r²SCAN with HSE06 band edges predicts that W-site Ru (RuW) in WO3 (P21/c) (remark: less sure for a partly filled d or f shell; a charge may not be stable; the host's gap is unsure) has a (1+/2+) defect level above the top of the valence band of 1.12 eV, a (1+/2+) defect level below the bottom of the conduction band of 1.98 eV, a (0/1+) defect level above the top of the valence band of 1.29 eV and a (0/1+) defect level below the bottom of the conduction band of 1.82 eV. PBE0-D3(BJ)//ωB97X-D3(BJ) predicts that the gas-phase dissociative electron attachment e⁻ + AuCl(PH3) → Au(PH3)⁻ + Cl (remark: not checked against measurements) has a minimum energy thermochemically required for the reaction at 0 K of 3.04 eV. DFT-PBEsol predicts that rutile-phase TiO2 containing 1 Sc and 1 Ta in place of Ti atoms per 8 formula units (lowest-energy configuration found, relaxed to zero stress, space group P1, parent rutile axes with a ≤ b) (remark: not checked against measurements; functionals give different space groups) has a unit cell parameter a of 4.643 Å, a lattice parameter b of 4.643 Å, a c of 2.988 Å, a unit-cell volume per formula unit (V/Z) of 32.20 Å³ and a max(abs(α − 90°), abs(β − 90°), abs(γ − 90°)) of 0.8 °. ωB97X-D3(BJ) gives gaseous GeHMeCl2 (name: dichloro(methyl)germane) a distance between the central Ge atom and a coordinating H atom of 1.527 Å, a Ge–C separation of 1.927 Å, a distance between the central Ge atom and a coordinating Cl atom of 2.143 Å, a carbon–germanium–chlorine angle of 109 °, a carbon–germanium–hydrogen angle of 117 ° and a chlorine–germanium–chlorine angle of 107 °.